Crystal & Case & Method & Remark & Result \\
\hline
H-covered Ru(10$\bar{1}$0) at a coverage of 2.2 H atoms/nm², starting from the clean surface & reaction H(g) → H(surface), 0.92 nm^2 surface supercell & r²SCAN+rVV10 & this method missed its lab check; its electronic state is in doubt; r2SCAN+rVV10's magnetism here may be an artefact & coverage-averaged reaction energy, 0 → this coverage -2.97 eV \\
surface formed by adsorbing HBr on bare rutile GeO$_{2}$(110) at an areal density of 3.7 nm⁻² & reaction HBr(g) → HBr(surface, split or whole), 1.07 nm^2 surface supercell & HSE06//r²SCAN+rVV10 & not checked against measurements; sensitive to the slab's thickness & coverage-averaged reaction energy, 0 → this coverage -1.28 eV; ΔE$_{r}$ averaged over the coverage interval starting at 2.8 nm⁻² and ending at this coverage -0.59 eV \\
initially bare 4H-SiC(11-20), after adsorbing 0.9 O per nm² & reaction H2O(g) → O(surface) + H2(g), 1.07 nm² cell & HSE06//r²SCAN+rVV10 & r2SCAN+rVV10 missed its lab check on metals; a rebuilt layer, which a real surface needn't reach; this coverage is unstable against its neighbours, or a lower structure was missed & coverage-averaged reaction energy, 0 → this coverage 0.02 eV \\
H-covered Nb(110) at a coverage of 3.3 H atoms/nm², starting from the clean surface & reaction 1/2 H2(g) → H(surface), 0.92 nm^2 surface supercell & r²SCAN+rVV10 & this method missed its lab check & coverage-averaged reaction energy, 0 → this coverage -1.10 eV; ΔE$_{r}$ averaged over the coverage interval starting at 1.1 nm⁻² and ending at this coverage -1.11 eV \\